## SnCaGeO5 in C2/c, No. 15
an optimally tuned hybrid with spin-orbit coupling results
calculated band gap E_g: 5.56 eV

## ordered Mg0.8Zn0.2Se in R3m, No. 160
hybrid DFT (HSE06) results
calculated band gap E_g: 3.02 eV

## Mo2V4O13 in C2/m, No. 12
r2SCAN+U results
calculated band gap E_g: 0.00 eV

## Mo3Nb8CrO32 in P1, No. 1
hybrid DFT (HSE06) results
calculated band gap E_g: 2.71 eV

## TiK2Si3O9 in R3, No. 146
hybrid DFT (HSE06) results
calculated band gap E_g: 5.34 eV

## MoNaRb2Cl6 in Fm-3m, No. 225
r2SCAN+U+rVV10 results
calculated band gap E_g: 3.53 eV

## BaKAsO4 in Pnma, No. 62
hybrid DFT (HSE06) results
calculated band gap E_g: 6.13 eV

## TiGa11Se30 in P1, No. 1
hybrid DFT (HSE06) results
calculated band gap E_g: 2.20 eV

## zinc-blende BP in F-43m
hybrid DFT (HSE06) results
calculated band gap E_g: 1.96 eV
measured: band gap = 2.0 eV (298 K)

## MoErO4Br in P-1, No. 2
hybrid DFT (HSE06) results
remark: 4f levels left out
calculated band gap E_g: 2.99 eV

## pyrochlore Lu2Ti2O7 in Fd-3m
hybrid DFT (HSE06) results
calculated band gap E_g: 4.32 eV

## Ta8BiLa7O8N16 in Fmm2, No. 42
hybrid DFT (HSE06) results
calculated band gap E_g: 2.19 eV